According to HSE06+D3, In3AgAs2S2 (P-4m2) has an E_f of -0.4 eV/atom.

At the DFT (r2SCAN) level, Hf6K2N3S6 (P-31m) shows an E_f of -1.8 eV/atom.

According to DFT (r2SCAN), NaBC (P-6m2) has an E_f of -0.1 eV/atom.

At the DFT (r2SCAN) level, ZrPb2O4 (P4_2/mbc) shows an E_f of -2.3 eV/atom.

At the r2SCAN+rVV10 level, TlTe2 (Pnnm) shows an E_f of -0.1 eV/atom.

According to r2SCAN+rVV10, Ac2MgIr (Fm-3m) has an E_f of -0.2 eV/atom.

At the DFT (r2SCAN) level, Ti2RuAl (Fm-3m) shows an E_f of -0.5 eV/atom.

At the r2SCAN+rVV10 level, 1T-chromium ditelluride shows an E_f of -0.4 eV/atom.

According to r2SCAN+rVV10, PbHg30Be8TcSe40 (P1) has an E_f of -0.3 eV/atom.

At the DFT (r2SCAN) level, Hf3AsS3 (P6_3/m) shows an E_f of -1.5 eV/atom.

According to DFT (r2SCAN), V2Bi4O11 (P2_1/c) has an E_f of -1.9 eV/atom.

According to DFT (r2SCAN), Mo8Ni7LiO32 (P2) has an E_f of -1.9 eV/atom.

According to DFT (r2SCAN), Ni7Sc3B2 (P6_3/mmc) has an E_f of -0.6 eV/atom.

At the DFT (r2SCAN) level, ZnNa2B2O5 (P-1) shows an E_f of -2.2 eV/atom.

According to DFT (r2SCAN), MgSc2Sb2Te (Immm) has an E_f of -1.0 eV/atom.

At the DFT (r2SCAN) level, CoFe3Zr2 (R-3m) shows an E_f of -0.2 eV/atom.